First-principles data

Calculations on one CH4 molecule in densified glassy SiO₂ (at the transition state in the bottleneck of one simulation cell, within a ring of 8 Si and 8 O, centered 1.65 Å from the nearest atom of the unperturbed glass, shortest contact H···O 1.94 Å) with r²SCAN+rVV10 (remark: the glass is a bond-switching model) yield a rigid-host harmonic frequency ω of guest mode 13 (in descending order of frequency) of 360 1/cm and a rigid-host harmonic frequency ω of guest mode 14 (in descending order of frequency) of 260 1/cm. Calculations on one CO2 molecule in porous methylated silica glass (SiCOH) containing two CH3 groups per three Si (modeled by Si₂₇C₁₈O₄₅H₅₄) (single-cell bottleneck, center-to-nearest-atom distance 2.25 Å in the pristine glass, closest approach 2.63 Å between O and H, evaluated at the transition state) with r²SCAN+rVV10 (remark: the glass is a bond-switching model; the gas only turns or shifts at the saddle; the top is approximate, as no saddle converged) yield a highest harmonic normal-mode frequency of the gas species with the glass network fixed of 2410 1/cm, a 2nd largest harmonic wavenumber of the guest species with the host immobilized of 1360 1/cm, a 3rd highest harmonic frequency from the guest-only partial Hessian of 650 1/cm, a rigid-host harmonic frequency ω of guest mode 4 (in descending order of frequency) of 640 1/cm, a rigid-host harmonic frequency ω of guest mode 5 (in descending order of frequency) of 110 1/cm and a rigid-host harmonic frequency ω of guest mode 6 (in descending order of frequency) of 60 1/cm. With r²SCAN+rVV10, we obtain for one H2 molecule in organosilicate glass (SiCOH) with CH2 as a quarter of its bridges (modelled as Si32C16O48H32) (at one cell's lowest site, centred 2.55 Å from the nearest atom of the undisturbed glass, closest contact H to H 2.56 Å, at rest) (remark: the glass is a bond-switching model) a highest harmonic normal-mode frequency of the gas species with the glass network fixed of 4350 1/cm, a 2nd largest harmonic wavenumber of the guest species with the host immobilized of 290 1/cm, a 3rd highest harmonic frequency from the guest-only partial Hessian of 240 1/cm, a rigid-host harmonic frequency ω of guest mode 4 (in descending order of frequency) of 170 1/cm and a rigid-host harmonic frequency ω of guest mode 5 (in descending order of frequency) of 140 1/cm.